PBEsol run on MgCdPbZnSe₄ (space group I4̄), +2% uniaxial strain along [110] finished: static permittivity = 11
r2SCAN run on MgLu₂GeO₆ (space group R3) finished: static permittivity = 13
r2SCAN run on MgHgS₂ (space group R3̄m), +1% biaxial strain in the (0001) plane finished: static permittivity = 8
PBEsol run on K₂TeBr₄I₂ (space group I4/m), on the lattice of Rb2TeBr4I2 finished: static permittivity = 11
PBEsol run on SrCaTi₂SnO₈ (space group Cm) finished: static permittivity = 39
r2SCAN+D3(BJ) run on Au₂AsPS₈ (space group C2) (remark: doubtful) finished: static permittivity = 10
PBEsol run on LiVF₆ (space group C2/m) finished: static permittivity = 8
PBEsol run on ScSbSe3 (space group P21/m) (remark: doubtful) finished: static permittivity = 41
PBEsol run on coesite (silica), +1.2% biaxial strain in the (100) plane finished: static permittivity = 5; vs measured: unstrained SiO2 (amorphous): static permittivity = 3.78 (298 K)
PBEsol run on AgAlS2 (space group P3m1), +1.5% biaxial strain in the (0001) plane finished: static permittivity = 21
PBEsol run on TlGaCl₂F₄ (space group C2/m) (remark: doubtful) finished: static permittivity = 11
r2SCAN run on Mg3Hf2TiIr3Al3 (space group Imm2) finished: static permittivity = 35